Calculated properties

clean Pt(111), ordered monolayer of the phosphonic acid C18H39O3P (R-PO(OH)2 → RPO3H* + ½ H2, R = octadecyl), 3.75 molecules per nm², 1 per cell / rev-vdW-DF2 (remark: this kind of calculation missed its lab check; such changes were mostly too negative) / ΔΦ: -1.78 eV
SnS-type SiGeTe2 monolayer, SiTe side up and GeTe side down, uniform polarization reversal at fixed lattice / HSE06 on r2SCAN+rVV10 geometries (remark: not checked against measurements; not at this method's own saddle) / transition barrier between opposite polarization states: 113.48 meV per 4-atom cell
hydroxylated α-Al2O3(0001) (15.3 bridging OH/nm²), C atom (in C6H14AlO2; bonded to 3 H and C; one of 4 alike) of the adsorbed product of the step O-H* + Al(OiPr)3 → O-Al(OiPr)2* + iPrOH, coverage 0.73 per nm² / r2SCAN on r2SCAN+rVV10 geometries (remark: the product may have lower forms) / ground-state Bader charge of C: 0.04 e / net Bader charge of the core-ionized carbon atom, core-hole charge included: -1.09 e / extra electrons in the adsorbate's Bader volumes with the core hole relative to the ground state (overestimate of charge transfer): 0.08 / range of initial-state C 1s core-level shifts among like atoms (max − min): 0.45 eV
HfO4Zr (Pc, #7), (Sc_Hf + Sc_Hf) complex, an ordered alloy, in its lowest form at each charge / DD-r2SCAN (remark: the pair may not be bound; not checked against measurements) / (0/2−) transition level above the valence band: 1.59 eV / rate of change with pressure of E_T − E_V for the (0/-2) level: -4 meV/GPa / pressure coefficient of the (0/-2) transition level relative to the conduction band, as depth below the CBM: 17 meV/GPa
single Pd adatom at a square-microfacet (A-type) step on the Hf(0001) surface / transition-state theory on PBEsol (remark: the same calculation in r2SCAN+rVV10 missed its lab check on barriers; the prefactor is assumed, and may be tenfold off) / exchange rate per path for step descent at 25 °C: 0.0014 s⁻¹ / exchange rate per path for step descent at 100 °C: 1.6 s⁻¹ / exchange rate per path for step descent at 250 °C: 5000 s⁻¹ / exchange rate per path for step descent at 400 °C: 430000 s⁻¹
In-Ga-Zn oxide (amorphous, 2:3:1 metal atomic ratio), O atom (bonded to 1 In and 2 Ga; 3.71 Å from the defect) at an O vacancy (charge +2; the missing O was bonded to 1 In and 2 Ga; nearest metals In at 2.0 Å, Ga at 2.3 Å, Ga at 2.5 Å, Ga at 3.5 Å and Ga at 3.7 Å) / LAK on r2SCAN geometries (remark: such values missed their lab check; a learned potential made the glass; includes a lasting rearrangement of the glass) / NQCC C_Q for ¹⁷O: 4.79 MHz
bilayer of GaSe-type GaInS2 (S-Ga-In-S from the bottom) sliding from AbbA BaaB to AbbA CbbC stacking, sites lettered from the bottom, anions in capitals / r2SCAN+rVV10 (remark: not checked against measurements) / sliding energy barrier out of the AbbA CbbC stacking: 12.91 meV per unit cell
Al(N(CH3)2)2Cl* dissociation to Al(N(CH3)2)Cl* + N(CH3)2* on the Al/Ru termination of RuAl(110) / RPBE//rev-vdW-DF2 / intrinsic activation energy of the surface step, from the adsorbed reactant: 0.74 eV / transition-state level on the energy profile, with the gas-phase reactant as zero: -0.40 eV
perovskite CaTiO3 supercell of 8 formula units with 2 Ca replaced by Na and 1 O removed, lowest arrangement found, stress-free, space group P1, pseudocubic axes a ≤ b ≤ c, single domain at 0 K and fixed strain / r2SCAN+rVV10 with PBEsol's Born charges and ε∞ (remark: this method missed its lab check; the perovskite cell's tilts and polarity may come from its cation order; the cell is polar, so this may be a frozen ferroelectric's response; its force constants are noisier than usual; r2SCAN+rVV10 overestimates undoped CaTiO3's permittivity) / smallest principal static dielectric constant ε_s,min: 54.5 / intermediate principal static dielectric constant: 93.6 / static relative permittivity ε_r (maximum principal value): 141
amorphous In-Ga-Zn oxide (In:Ga:Zn = 3:1:1), O atom (bonded to 2 In and 1 Ga at 1.87 to 2.13 Å), defect-free, quenched sample 7 / LAK on r2SCAN geometries (remark: such values missed their lab check; a learned potential made the glass) / NQCC C_Q for ¹⁷O: 3.64 MHz
the aqueous cleavage of the Si-H bond of SiH(GeH3)F-H (a cluster model of SiGe) by OH⁻, 3 further explicit waters, etchant at 1 mol/L, associative path / DLPNO-CCSD(T)/CBS//B3LYP-D4 plus ωB97M-V/SMD solvation (remark: this method missed its lab check; rough, as its top isn't a saddle) / Gibbs free energy barrier at 25 °C (largest rise from the reactants or any preceding minimum): 48.1 kJ mol⁻¹ / log10(k_Eyring/s⁻¹) per bond at 25 °C with 1 mol/L etchant: 4.4
β-N4Si3, Hg_Si center, charge -3, spin 1/2, about Cs symmetry, nucleus: Si with 4 N at 1.65 to 1.77 Å, 2.9 Å from the atom with the most spin, mean of 2 alike / PBEsol on HSE06 geometries (remark: this charge is never the stable one; the isotropic part lacks core polarization) / isotropic hyperfine constant a(²⁹Si): 4.33 MHz / axial spin-dipolar term b of the ²⁹Si A-tensor (A∥ = a_iso + 2b): -0.59 MHz
O diffusion into the Co/Si-terminated CoSi(100) surface, the most weakly bound atom of an adsorbed layer of 5.1 O atoms/nm² (4 per cell), with the others left on the surface, from its most stable site up to 2.15 Å deep to that 2.15 to 4.3 Å deep / RPBE on rescaled rev-vdW-DF2 geometries (remark: not checked against measurements; magnetic, but relaxed without spin; not the effective barrier, as the route passes a lower minimum that would trap the atom) / saddle-point energy relative to the initial site, ZPE not included: 2.09 eV
Ru(0001)-(1×1)-H with H in all fcc hollows, C atom (in C8H21HfO4; bonded to 3 H and C; C-C 1.52 Å; one of 3 alike) of reacted Hf(OEt)4 (turned into C8H21HfO4 (with H from the slab, on Ru)), coverage 0.63 per nm² / RPBE ΔSCF on r2SCAN+rVV10 geometries (remark: its lab check passed, but had no case like this; other products may be lower) / binding energy of the C 1s photoemission line (zero at the Fermi level, calibrated using one measured line): 284.63 eV
m-phase Hf0.5Zr0.5O2 (P21/c) containing yttrium at 3.12% and phosphorus at 3.12% of all cations, stress-free, one quasi-random Hf15Zr15YPO64 cell / r2SCAN+rVV10 / effective coordination number of Y: 6.7 / mean Y bond length: 2.249 Å / effective coordination number of Hf: 6.6 / mean Hf bond length: 2.124 Å / effective coordination number of Zr: 6.6 / mean Zr bond length: 2.135 Å
monoclinic O2Zr (P21/c, #14), (Ti_Zr + Va_O) complex, charge +1, spin 1/2, on the O site with 3 Zr at a mean 2.09 Å, about C1 symmetry, nucleus: Ti with 6 O at 1.95 to 2.33 Å, part of the defect and with the most spin / PBEsol on HSE06 geometries (remark: transition-metal guests' couplings missed their lab check; much of the isotropic part may be the PAW potential's error; the orbital term is left out, and may be large) / ⁴⁷Ti isotropic hyperfine coupling constant: 10.0 MHz
reaction Ni(CH3CH(CH3)NCHCHNC(CH3)CH3)* → Ni* + CH3CH(CH3)NCHCHNC(CH3)CH3* on Ni/Si-terminated NiSi(010) (axes b < a < c) / rev-vdW-DF2 (remark: this method missed its lab check; only an estimate, as no saddle converged) / intrinsic activation energy of the surface step, from the adsorbed reactant: 1.09 eV
B2Zr (P6/mmm, #191), Cd_i diffusion / PBEsol on r2SCAN geometries (remark: not checked against measurements) / true interstitial energy above the ground-state configuration on a host lattice site: 4.49 eV
In-Ga-Zn oxide (amorphous, 2:1:3 metal atomic ratio), O atom (bonded to 4 Zn; 3.82 Å from the defect) at interstitial H (charge +1; as a hydroxyl; nearest metals In at 2.5 Å, In at 2.7 Å, In at 2.8 Å, Zn at 2.9 Å and Zn at 3.1 Å) / LAK on r2SCAN geometries (remark: such values missed their lab check; a learned potential made the glass) / NQCC C_Q for ¹⁷O: 2.34 MHz
substitutional aluminum (Al_Ga) with additional fluorine near the a-HfO2/a-InGaZnO4 heterointerface, 6.4 Å into the amorphous InGaZnO4 from interface 1 / HISS (remark: one site in one model; not checked against measurements) / DFT reaction energy of passivation against F2 molecules, E_F at mid-gap in amorphous InGaZnO4 (negative values exothermic): -1.65 eV / ΔE_pass for HF → passivated defect + 1/2 H2, E_F at midgap of a-InGaZnO4 (negative = exothermic): 1.39 eV
hafnon (HfO4Si), (P_Si + Va_Si) complex, charge 0, C1 symmetry, atom: the defect's P, with 4 O as neighbours / DFT-r2SCAN / largest wavenumber from the one-atom partial Hessian (rest of the lattice frozen): 809 cm^-1 / middle principal Einstein frequency of the atom with the rest of the lattice held fixed: 720 cm^-1 / Einstein-oscillator wavenumber ν̃_E for one atom vibrating along its axis of smallest force constant in an otherwise rigid lattice: 691 cm^-1
adlayer of tmeda on Al-terminated Ni2Al3(10-11), 1.21 nm² cell, tmeda: tetramethylethylenediamine / rev-vdW-DF2 (remark: not checked against measurements) / average chemisorption or physisorption energy per adsorbate at 0.8 per nm², negative if bound: -1.65 eV / average chemisorption or physisorption energy per adsorbate at 1.7 per nm², negative if bound: -1.34 eV / average chemisorption or physisorption energy per adsorbate at 2.5 per nm², negative if bound: -1.13 eV
amorphous In-Ga-Zn oxide (In:Ga:Zn = 1:1:2), O atom (bonded to 4 In; 3.23 Å from the defect) at an O vacancy holding two H (charge +2; as one H on metal and a hydroxyl; the missing O was bonded to 1 Ga and 2 Zn; nearest metals Ga at 1.9 Å, Zn at 2.0 Å, Zn at 2.5 Å, Ga at 3.3 Å and Zn at 3.4 Å) / LAK on r2SCAN geometries (remark: such values missed their lab check; a learned potential made the glass) / NQCC C_Q for ¹⁷O: -3.45 MHz
PtAl2 (Fm-3m), Sb on Al's site, rich limits set by the pure elements or spontaneous vacancies, ignoring other compounds / optB86b-vdW on r2SCAN geometries (remark: not checked against measurements) / dissolution energy of Sb from bulk Sb (Pt-rich): -0.25 eV / dissolution energy of Sb from bulk Sb (Al-rich): 1.07 eV
dissociation of adsorbed SiH3Cl into adsorbed SiH2Cl and H on Cl-covered, Si-terminated tetragonal MoSi2(112) (8.1 Cl nm⁻²), 1.24 nm² cell / harmonic transition-state theory on RPBE//rev-vdW-DF2 (remark: the layer has a lower arrangement that the search missed; the surface itself rearranges; the layer rearranges into a higher form than its reference, and a lower one may exist; may include a further rebuilding of the surface) / log10 of the probability of reaction per impinging gas molecule at 300 °C, provided the layer does not block it: -26.2
SiH2Cl2* → SiH2Cl* + Cl* over Si-terminated Mo3Si(110) in the presence of 3.0 CO per nm², 1.35 nm² cell / r2SCAN+rVV10//rev-vdW-DF2 (remark: not checked against measurements; an adsorbed state may be short-lived; it may split as it lands) / ΔE_r (each adsorbed species calculated separately): 0.04 eV
single Cu adatom on the Ta_0.75Mn_0.25 top layer of Ta(110) / DFT-PBEsol (remark: not checked against measurements; a lower route may have been missed; the clean slab's structure differs between functionals; the added element's arrangement is assumed) / E_a for hopping along the fast-diffusion direction: 0.661 eV
Al3InP4 (P-43m, #215), Ba_In center, an ordered alloy / DFT-HSE06 (remark: a charge may not be stable; the host's gap may be too narrow; not checked against measurements) / (+/0) donor level above the valence band: 0.78 eV / (+/0) donor level below the conduction band: 1.62 eV / (0/−) acceptor level above the valence band: 0.99 eV / (0/−) acceptor level below the conduction band: 1.42 eV
I-doped CdTe (F-43m, 2.3×10²⁰ cm⁻³, 1.56% of Te sites substituted), periodic array of neutral dopants, at the undoped r2SCAN+rVV10 lattice, no spin-orbit coupling / TASK on r2SCAN geometries (remark: the same calculation in HSE06 missed its lab check) / Fermi level position with respect to the valence band edge (E_F − E_v): 2.621 eV / blue shift of the absorption edge: 0.709 eV / m*_e,opt: 0.300 m_0 / unscreened plasma frequency: 1.02 eV
non-crystalline In-Ga oxide of metal composition In:Ga = 3:1, O atom (bonded to 4 In; 2.68 Å from the defect) at interstitial H (charge -1; as H on metal; nearest metals In at 1.8 Å, In at 1.9 Å, In at 3.0 Å, In at 3.1 Å and In at 3.1 Å) / LAK on r2SCAN geometries (remark: such values missed their lab check; a learned potential made the glass; usually not the lowest form at this charge) / NQCC C_Q for ¹⁷O: 2.60 MHz
CZr (Fm-3m, #225), vacancy-mediated migration of Mo, on Zr's site, paired with a vacancy of Zr / DFT-r2SCAN / QTAIM charge of Mo in the ground-state configuration: 1.40 e / magnetic moment of Mo in the lowest-energy state: 0 μB / relaxation volume Ω_rel of the lowest-energy state: -3.0 Å³ / d_min(Mo-C) in the lowest-energy configuration: 2.00 Å
α-cristobalite SiO2(101) slab with 4.9 single Si–OH groups per square nanometer of surface, reaction O-SiH2(NEt2)* + N2H4 → O-SiH2(NHNH2)* + HNEt2 (co-reactant's ligand exchange; following O-H* + SiH2(NEt2)2 → O-SiH2(NEt2)* + HNEt2; the grafted Si is bonded to one O of the surface), 1.63 nm² cell / rev-vdW-DF2//r2SCAN+rVV10 (remark: r2SCAN+rVV10 missed its lab check on barriers; a higher saddle may lie on the way; the by-product is still bonded) / reverse activation barrier E_a,r with respect to the adsorbed products: 0.02 eV